Crystal & System & Theory & Remark & ΔG‡ at 25 °C (maximum rise in G from the reactants or any prior minimum) [kJ/mol] \\
\hline
NH$_3$-mediated Si–O bond hydrolysis in SiF$_3$–OSiH$_3$ (SiO$_2$ cluster model) in water & 3 further explicit waters, etchant at 1 mol/L, an alternative to the lowest path found, associative path & DLPNO-CCSD(T)/CBS//B3LYP-D4 plus ωB97M-V/SMD solvation & this method missed its lab check & 74.1 \\
H$_2$O$_2$-mediated Si–O bond scission in the SiO$_2$ model cluster Si(OSiH$_3$)$_2$(OH)-OSiH$_3$ in water without cleavage of the etchant's O–O bond & 3 further explicit waters, etchant at 1 mol/L, an alternative to the lowest path found, associative path & PBE0-D3(BJ)/SMD//B3LYP-D4 & this method missed its lab check & 91.5 \\